First-principles data

With rev-vdW-DF2, we obtain for CaO2 [Cmce, orthorhombic] an energy of formation of -2.1 eV/atom. In experiments on CaO2 (CaC2 type, I4/mmm), the formation enthalpy is -157.5 kcal/mol, or -2.277 eV/atom (298 K).

With r²SCAN with the gap of HSE06, with independent particles, we obtain for AuS [Cccm] a film's extinction coefficient k at 193 nm of 1.32 and a film's refractive index n at 193 nm of 2.41.

Calculations on a (001)-oriented surface of Hf2N2Te [Immm, orthorhombic] with r²SCAN yield an ionization energy of 5.7 eV.

Calculations on Ag2AuSn5P6 [Cm, monoclinic] with r²SCAN yield a lattice thermal conductivity along a at 300 K by the Boltzmann equation in r2SCAN of 0.59 W/(m K), a lattice thermal conductivity along b at 300 K by the Boltzmann equation in r2SCAN of 0.49 W/(m K), a lattice thermal conductivity along c at 300 K by the Boltzmann equation in r2SCAN of 0.56 W/(m K), a free path beyond which half of the heat is carried at 300 K by the Boltzmann equation in r2SCAN of 16.5 nm, a mean lattice thermal conductivity with one isotope of each element at 300 K by the Boltzmann equation in r2SCAN of 0.54 W/(m K) and a share of the heat-carrying phonons' scattering that is by four-phonon collisions at 300 K by the Boltzmann equation in r2SCAN of 24.0 %.